amorphous oxide with a metal composition of In:Ga:Zn = 2:1:2, Zn atom (bonded to 4 O; 3.95 Å from the defect) at an O vacancy holding one H (charge -1; as H on metal; the missing O was bonded to 1 In, 1 Ga and 1 Zn; nearest metals Ga at 1.5 Å, Zn at 1.9 Å, In at 2.0 Å, Zn at 3.4 Å and Zn at 3.7 Å) | LAK on r²SCAN geometries (remark: such values missed their lab check; a learned potential made the glass; it may ionize in a larger cell; metals trap two of the electrons, and in HSE06 such forms are almost never as stable as charge +1) | quadrupole coupling C_Q of ⁶⁷Zn -25.0 MHz
amorphous oxide with a metal composition of In:Ga:Zn = 1:4:1, Zn atom (bonded to 4 O; 3.67 Å from the defect) at an O vacancy holding one H (charge -1; as H on metal; the missing O was bonded to 1 In, 1 Ga and 1 Zn; nearest metals Zn at 2.2 Å, Ga at 2.2 Å, In at 2.5 Å, Ga at 2.8 Å and Zn at 3.1 Å) | r²SCAN (remark: such values missed their lab check; a learned potential made the glass; it may ionize in a larger cell; metals trap two of the electrons, and in HSE06 such forms are almost never as stable as charge +1) | quadrupole coupling C_Q of ⁶⁷Zn 23.9 MHz | field-gradient asymmetry η 0.89
amorphous Ga-Zn oxide (Ga:Zn = 1:2), Zn atom (bonded to 4 O; 3.44 Å from the defect) at an O vacancy holding two H (charge 0; as two H on metals; the missing O was bonded to 4 Zn; nearest metals Zn at 1.6 Å, Zn at 1.8 Å, Zn at 2.3 Å, Zn at 2.6 Å and Zn at 3.4 Å) | r²SCAN (remark: such values missed their lab check; a learned potential made the glass) | quadrupole coupling C_Q of ⁶⁷Zn 27.4 MHz | field-gradient asymmetry η 0.41
amorphous In-Zn mixed oxide with a molar In-to-Zn ratio of 2:1, Zn atom (bonded to 4 O; 3.72 Å from the defect) at interstitial H (charge -1; as H on metal; nearest metals Zn at 1.6 Å, Zn at 2.4 Å, In at 2.7 Å, In at 3.3 Å and In at 3.4 Å) | r²SCAN (remark: such values missed their lab check; a learned potential made the glass; usually not the lowest form at this charge) | quadrupole coupling C_Q of ⁶⁷Zn -18.2 MHz | field-gradient asymmetry η 0.51
amorphous Ga-Zn oxide (Ga:Zn = 1:1), Zn atom (bonded to 4 O at 1.90 to 2.04 Å), defect-free, quenched sample 4 | r²SCAN (remark: such values missed their lab check; a learned potential made the glass) | quadrupole coupling C_Q of ⁶⁷Zn 23.4 MHz | field-gradient asymmetry η 0.51
amorphous In-Ga-Zn oxide (In:Ga:Zn = 2:3:1), Zn atom (bonded to 4 O; to 3 O without the defect; 2.38 Å from the defect) at interstitial H (charge -1; as a hydroxyl; nearest metals Zn at 2.4 Å, Zn at 2.5 Å, In at 2.6 Å, Ga at 2.9 Å and Ga at 3.3 Å) | r²SCAN (remark: such values missed their lab check; a learned potential made the glass; metals trap two of the electrons, and in HSE06 such forms are almost never as stable as charge +1; includes a lasting rearrangement of the glass) | quadrupole coupling C_Q of ⁶⁷Zn 28.6 MHz | field-gradient asymmetry η 0.59
amorphous In-Zn mixed oxide with a molar In-to-Zn ratio of 5:1, Zn atom (bonded to 4 O; 3.11 Å from the defect) at an O vacancy holding one H (charge +1; as H on metal; the missing O was bonded to 3 In; nearest metals In at 2.0 Å, In at 2.0 Å, In at 2.2 Å, Zn at 3.3 Å and In at 3.6 Å) | LAK on r²SCAN geometries (remark: such values missed their lab check; a learned potential made the glass) | quadrupole coupling C_Q of ⁶⁷Zn 13.5 MHz
amorphous In-Zn oxide (In:Zn = 1:2), Zn atom (bonded to 4 O at 1.90 to 2.02 Å), defect-free, quenched sample 6 | r²SCAN (remark: such values missed their lab check; a learned potential made the glass) | quadrupole coupling C_Q of ⁶⁷Zn 21.6 MHz | field-gradient asymmetry η 0.56
amorphous In-Zn oxide (In:Zn = 1:5), Zn atom (bonded to 4 O; to 5 O without the defect; 3.05 Å from the defect) at interstitial H (charge +1; as a hydroxyl; nearest metals Zn at 2.2 Å, Zn at 2.4 Å, Zn at 2.6 Å, Zn at 2.7 Å and In at 2.8 Å) | HSE06 on r²SCAN geometries (remark: such values missed their lab check; a learned potential made the glass; the sign means little, as η is near 1) | quadrupole coupling C_Q of ⁶⁷Zn -17.2 MHz
amorphous oxide with a metal composition of In:Ga:Zn = 2:1:3, Zn atom (bonded to 4 O; 3.78 Å from the defect) at an O vacancy holding one H (charge -1; as H on metal; the missing O was bonded to 2 In, 1 Ga and 1 Zn; nearest metals In at 2.0 Å, In at 2.2 Å, Zn at 2.5 Å, Ga at 3.0 Å and Zn at 3.1 Å) | HSE06 on r²SCAN geometries (remark: such values missed their lab check; a learned potential made the glass; metals trap two of the electrons, and in HSE06 such forms are almost never as stable as charge +1) | quadrupole coupling C_Q of ⁶⁷Zn 20.1 MHz
amorphous Ga-Zn oxide (Ga:Zn = 2:1), Zn atom (bonded to 4 O; 3.51 Å from the defect) at an O vacancy (charge +2; the missing O was bonded to 2 Ga and 1 Zn; nearest metals Ga at 2.3 Å, Zn at 2.3 Å, Ga at 2.4 Å, Ga at 3.1 Å and Ga at 3.4 Å) | r²SCAN (remark: such values missed their lab check; a learned potential made the glass) | quadrupole coupling C_Q of ⁶⁷Zn 12.9 MHz | field-gradient asymmetry η 0.62
amorphous In-Zn oxide (In:Zn = 1:3), Zn atom (bonded to 4 O; 3.85 Å from the defect) at an O vacancy (charge +2; the missing O was bonded to 4 Zn; nearest metals Zn at 1.8 Å, Zn at 1.9 Å, Zn at 2.0 Å, Zn at 2.1 Å and Zn at 3.0 Å) | LAK on r²SCAN geometries (remark: such values missed their lab check; a learned potential made the glass) | quadrupole coupling C_Q of ⁶⁷Zn -21.2 MHz
amorphous Ga-Zn mixed oxide with a molar Ga-to-Zn ratio of 1:5, Zn atom (bonded to 4 O; 3.32 Å from the defect) at an O vacancy holding one H (charge +1; as H on metal; the missing O was bonded to 2 Ga and 1 Zn; nearest metals Ga at 1.9 Å, Ga at 2.0 Å, Zn at 2.6 Å, Zn at 3.0 Å and Zn at 3.4 Å) | r²SCAN (remark: such values missed their lab check; a learned potential made the glass) | quadrupole coupling C_Q of ⁶⁷Zn 25.3 MHz | field-gradient asymmetry η 0.81
amorphous oxide with a metal composition of In:Ga:Zn = 5:1:3, Zn atom (bonded to 5 O; to 4 O without the defect; 2.56 Å from the defect) at interstitial H (charge +1; as a hydroxyl; nearest metals Zn at 2.6 Å, In at 2.6 Å, In at 2.7 Å, In at 2.7 Å and In at 2.8 Å) | LAK on r²SCAN geometries (remark: such values missed their lab check; a learned potential made the glass) | quadrupole coupling C_Q of ⁶⁷Zn 29.9 MHz
amorphous oxide with a metal composition of In:Ga:Zn = 3:2:1, Zn atom (bonded to 3 O; to 4 O without the defect; 2.70 Å from the defect) at an O vacancy holding one H (charge -1; as H on metal; the missing O was bonded to 1 In, 1 Ga and 2 Zn; nearest metals Ga at 1.8 Å, Zn at 2.1 Å, In at 2.4 Å, Zn at 2.7 Å and Ga at 3.2 Å) | r²SCAN (remark: such values missed their lab check; a learned potential made the glass; it may ionize in a larger cell; metals trap two of the electrons, and in HSE06 such forms are almost never as stable as charge +1) | quadrupole coupling C_Q of ⁶⁷Zn 54.3 MHz | field-gradient asymmetry η 0.46
amorphous oxide with a metal composition of In:Ga:Zn = 1:1:2, Zn atom (bonded to 4 O; 2.02 Å from the defect) at an O vacancy (charge +2; the missing O was bonded to 1 In and 2 Zn; nearest metals Zn at 2.0 Å, Zn at 2.4 Å, In at 2.7 Å, Ga at 3.1 Å and Ga at 3.5 Å) | HSE06 on r²SCAN geometries (remark: such values missed their lab check; a learned potential made the glass) | quadrupole coupling C_Q of ⁶⁷Zn 22.3 MHz
glassy InGaZnO$_{4}$, Zn atom (neighbours O at 1.83, 1.86 and 1.97 Å; nearest metal Zn at 2.76 Å; 3.94 Å from the defect) at interstitial H (charge +1; as a hydroxyl; nearest metals Zn at 2.6 Å, In at 2.6 Å, Ga at 2.6 Å, In at 2.7 Å and Zn at 2.8 Å) | HSE06 on r²SCAN geometries (remark: such values missed their lab check; a learned potential made the glass; includes a lasting rearrangement of the glass) | quadrupole coupling C_Q of ⁶⁷Zn 52.6 MHz | field-gradient asymmetry η 0.71
amorphous oxide with a metal composition of In:Ga:Zn = 1:1:4, Zn atom (bonded to 4 O; 2.43 Å from the defect) at interstitial H (charge +1; as a hydroxyl; nearest metals Zn at 2.4 Å, In at 2.5 Å, Zn at 2.5 Å, In at 2.6 Å and Zn at 2.7 Å) | LAK on r²SCAN geometries (remark: such values missed their lab check; a learned potential made the glass; includes a lasting rearrangement of the glass) | quadrupole coupling C_Q of ⁶⁷Zn 22.8 MHz
amorphous In-Ga-Zn oxide (In:Ga:Zn = 5:1:6), Zn atom (bonded to 4 O and 1 H; to 4 O without the defect; 2.23 Å from the defect) at interstitial H (charge -1; as H on metal; nearest metals Zn at 1.7 Å, In at 1.9 Å, Zn at 2.2 Å, Zn at 3.3 Å and In at 3.5 Å) | HSE06 on r²SCAN geometries (remark: such values missed their lab check; a learned potential made the glass; usually not the lowest form at this charge) | quadrupole coupling C_Q of ⁶⁷Zn 29.7 MHz
amorphous oxide with a metal composition of In:Ga:Zn = 1:3:6, Zn atom (neighbours O at 2.01, 2.02, 2.04 and 2.07 Å; H at 1.69 Å; nearest metal Ga at 2.76 Å; 1.69 Å from the defect) at interstitial H (charge -1; as H on metal; nearest metals Zn at 1.7 Å, Ga at 1.7 Å, Zn at 2.5 Å, Zn at 2.9 Å and Zn at 3.1 Å) | r²SCAN (remark: such values missed their lab check; a learned potential made the glass; usually not the lowest form at this charge) | quadrupole coupling C_Q of ⁶⁷Zn 12.1 MHz | field-gradient asymmetry η 0.45